First-principles data

* wurtzite gallium nitride in P63mc, hexagonal, Au interstitial, charge 0, spin 1/2, about C1 symmetry, nucleus: N with 4 Ga at 1.91 to 1.97 Å, 1.91 Å from the atom with the most spin: PBEsol on HSE06 geometries isotropic hyperfine parameter A_iso of ¹⁴N 31.0 MHz, ¹⁴N anisotropic hyperfine constant b (A∥ = a + 2b) 3.99 MHz, ¹⁴N nuclear quadrupole coupling constant -1.12 MHz, Voronoi spin population of the atom 0.084 electrons
* 3-layer stack of α-In2Se3-type In2S3 (fourfold side down) in AbBcA BaAcB AbBcA stacking, bottom-up stacking notation, uppercase anions: DFT (LDA) (remark: not checked against measurements) lattice constant set equal to that of the freestanding monolayer 3.824 Å
* glassy GeSe, one Ar atom, most stable site in a single supercell, center 3.42 Å from the nearest unperturbed host atom, shortest guest–host distance d(Ar–Se) = 3.55 Å, static: r2SCAN+rVV10 (remark: a learned potential made the glass) Bader atomic charge Q(Ar) -0.04 e, largest single-atom displacement of the glass network 0.14 Å, strain energy E_strain of the host glass 0.01 eV
* amorphous gallium-zinc oxide (1:1 Ga:Zn), Zn atom (bonded to 4 O at 1.92 to 2.22 Å) (the higher in coupling of 2 such), defect-free quenched configuration #5: LAK on r2SCAN geometries (remark: such values missed their lab check; a learned potential made the glass) ⁶⁷Zn quadrupolar coupling constant C_Q 30.1 MHz
* (Sc, Mo) co-doped monoclinic HfO2 (P21/c) with 6.25% Sc and 3.12% Mo on the cation sites, no applied stress, one SQS realization with cell contents Hf29Sc2MoO64: r2SCAN+rVV10 lattice angle β 99.3 degrees, cell volume normalized per cation site 34.10 Å^3
* ZB gallium arsenide, Ga monovacancy next to S substituting for As, -2 charge state, C_3v configuration: PBEsol at r2SCAN's lattice mean bond length d_S–Ga from the defect S to its 3 nearest Ga atoms (64-atom host supercell, 1×1×1 k-mesh) 2.381 Å
* oxygen vacancy in amorphous mixed In–Zn oxide, metal ratio In:Zn = 5:1, mean value for 7 oxygen sites, each 4-fold coordinated by indium: DFT-HSE06 (remark: a learned potential made the glass; not checked against measurements) minimum single-hop barrier for vacancy migration, q = +2 0.58 eV
* 4H-SiC in P63mc, Mg on Si's site next to Si on C's site, 4H polytype, charge +1, spin 1/2, on the hexagonal site of Si and the quasi-cubic site of C, about Cs symmetry, nucleus: C with 4 Si at 1.88 to 1.90 Å, 3.24 Å from the atom with the most spin, mean of 2 alike: DFT-HSE06 (remark: this charge is never the stable one) ¹³C hyperfine A-tensor eigenvalue closest to zero 16.0 MHz, principal ¹³C hyperfine coupling constant of intermediate magnitude 16.3 MHz, ¹³C hyperfine principal value A_zz (largest in magnitude) 35.1 MHz, core polarisation term of the ¹³C isotropic HFCC -6.53 MHz
* the reaction CH3N(CH3)NH* → N(CH3)2* + NH* on Hf/N-terminated HfN(100): rev-vdW-DF2 (remark: this method missed its lab check) barrier height from the adsorbed reactant to the transition state 0.79 eV
* amorphous In-Ga-Zn oxide (In:Ga:Zn = 1:3:2), Zn atom (bonded to 4 O; to 5 O without the defect; 2.27 Å from the defect) at an O vacancy holding one H (charge +1; as H on metal; the missing O was bonded to 2 Ga and 2 Zn; nearest metals Zn at 1.7 Å, Ga at 1.9 Å, Ga at 2.3 Å, Zn at 2.4 Å and Ga at 3.4 Å): DFT-r2SCAN (remark: such values missed their lab check; a learned potential made the glass) ⁶⁷Zn quadrupolar coupling constant C_Q -15.5 MHz, electric field gradient asymmetry parameter 0.77
* non-crystalline Ga2O3, O atom (bonded to 3 Ga at 1.82 to 2.16 Å), defect-free quenched configuration #5: r2SCAN with semicore states (remark: such values missed their lab check; a learned potential made the glass) nuclear quadrupole coupling constant C_Q of ¹⁷O -4.93 MHz
* splitting of the Si–F bond in Si(SiH3)3–F (a cluster mimicking Si after halogen-based etching) by molecular water under aqueous conditions, 4 additional explicit water molecules, pure water, associative mechanism: r2SCAN-D4/SMD//B3LYP-D4 (remark: this method missed its lab check) free energy of the pre-reaction complex with respect to the isolated reactants at 25 °C 24.5 kJ mol⁻¹, ΔG(INT1, adduct) at 25 °C relative to separated reactants 35.9 kJ mol⁻¹, ΔG of the second intermediate vs. separated reactants (adduct, 25 °C) 67.6 kJ mol⁻¹, G_rel of the product complex (25 °C, reference: infinitely separated reactants) 23.8 kJ mol⁻¹